Simulation summary

Within HSE12s, MgGa2Se2Te2 (P1) is found to have a theoretical energy band gap of 2.4 eV.

Within HSE06, an aluminum-on-silicon substitution (Al_{Si}) (site 12 of 14) in GeSi7 (R3m) (1 in 42) (remark: doubtful) is found to have a theoretical width of the largest electronic gap close to E_F of 0.819 eV.

ZnVO3 (P-1) was studied in PBEsol (remark: doubtful: the gap is so narrow that the bands may be inverted), where its directionally averaged hole effective mass (harmonic mean) equals 5.528 m₀.

Within MACE-MPA-0 (machine-learned potential), CsMnVCl6 (P312) (remark: without LO-TO splitting) is found to have a top zone-centre optical mode of 299 cm^-1.

Within SevenNet-0 (machine-learned potential), the (100) surface of ReCr2O6 (P42/mnm) (4.5 Å film) is found to have a surface energy σ of 1.1 J/m².

Sc2MoO6(001) surface (P42/mnm) (9.3 Å film) was studied in PBEsol, where its EA equals 2.9 eV.

Cs substituting for Rb in RbICl (P-1) (1 in 10) was studied in HSE06, where its ΔE_sub equals -0.1 eV.

Within HSE06, the (100) surface of Ti6Ni2N (C2/m) (20.1 Å film) (remark: doubtful: the k-mesh, or the interpolation on it, may be too coarse) is found to have an electronic density of states near the Fermi level (within about 0.2 eV) of 0.539 states/eV per atom.